First-principles data

1. Ca2Pd3NiAs4 in No. 115, neutral native nickel interstitial, 30-atom cell, μi = μi(pure element): DFT (LDA) (remark: doubtful: it includes the strain energy of another functional's geometry) defect formation energy 0.68 eV
2. LaNdAl2O2Se4 in Cm: revM11 largest spin moment on one atom 3.288 μB
3. LaGa3Al(100) slab in No. 107, 6.7 Å thick layer: HSEsol (remark: doubtful) density of states within about 0.2 eV of the Fermi level 0.324 states/eV per atom
4. Zr4CrZn3 in P4/mmm, (110) surface, 11.6 Å film: MACE-MPA-0 (machine-learned potential) surface energy 1.63 J/m²
5. Ca2CuFeO3S in P4/nmm, (100) surface, 5.6 Å film: hybrid DFT (HSE06) net moment 0.62 μB per atom
6. Tl2SeI4 in I4/mmm, (101) surface, 17.6 Å film: r2SCAN+SOC ionization potential 5.41 eV
7. ZrNiAuAl in No. 164: hybrid DFT (HSE06) theoretical band gap 0.00 eV
8. TiPt2S2Se4 in No. 164, neutral selenium-on-sulfur antisite, 36-atom cell, μi = μi(pure element): HSE06+D3(BJ) (remark: doubtful: it includes the strain energy of another functional's geometry) defect formation energy 0.25 eV